According to PBEsol on rescaled r2SCAN geometries, a free-standing 1.09 nm thick (110) film of Ir (Fm-3m) (8-atomic-layer slab, ordered F adsorption on the top side at a coverage of 9.5 × 10¹⁴ atoms/cm², conduction along [1-10] at 300 K) (remark: not checked against measurements; functionals differ widely on its moments; for the clean film: a lower magnetic state may have been missed) has a ballistic conductance relative to the clean film along the same crystal direction of 0.808.
At the PBE0-D3(BJ)//ωB97X-D3(BJ) level, the gas-phase dissociative ionization e⁻ + ZnCl(dmae) → Zn(dmae)⁺ + Cl + 2 e⁻ (dmae: 2-dimethylaminoethoxo) (remark: not checked against measurements) shows a thermochemical threshold Eth(0 K) of 11.25 eV.
According to r2SCAN+rVV10//rev-vdW-DF2, SiSiSi adsorbed on Ru(10-15) (remark: the same calculation in rev-vdW-DF2 missed its lab check; an adsorbate's atoms are at most weakly bonded to each other; some starts fell apart, so it may be short-lived) has a formation energy relative to SiH4(g) and H2(g) of -6.79 eV.
At the CCSD(T)//ωB97X-D3(BJ) level, the gas-phase dissociative ionization e⁻ + PH2(NEtMe) → PH(NEtMe)⁺ + H + 2 e⁻ (remark: not checked against measurements) shows a thermochemical threshold Eth(0 K) of 9.65 eV.
At the r2SCAN+rVV10 on rescaled r2SCAN geometries level, O trapped at a vacancy of Rh in AlRh (Pm-3m) (O neighboring 4 Al and 1 Rh, vacancy creation included, reference states: O2(g) for added O, elemental rhodium for removed Rh) (remark: not checked against measurements) shows an energy of solution ΔE_sol (ZPE not included) of -0.18 eV and a ΔE_sol (with r2SCAN ZPE correction) of -0.16 eV.
At the r2SCAN+rVV10 level, the polar Pca2₁ phase of ZrO2 with 6.25 cat.% Ni and compensating vacancies on 3.12% of O sites (no applied stress, one quasirandom Zr30Ni2O62 supercell, single-domain homogeneous reversal, Pbcm-mediated, O crossing from one side of the cation planes to the other) shows a volume per cation site (TS) of 33.24 Å^3 and a calculated band gap (at the transition state) of 2.42 eV.
According to DFT-LDA, gadolinium-doped wurtzite AlN (4.17% of cation sites) (zero stress, one Al46Gd2N48 special quasirandom structure (SQS)) (remark: not checked against measurements) has a lattice constant a of 3.118 Å and a unit-cell parameter c of 4.978 Å.
According to ωB97X-D3(BJ), gaseous CrI3 (name: chromium triiodide) has a ZPE correction of 0.060 eV.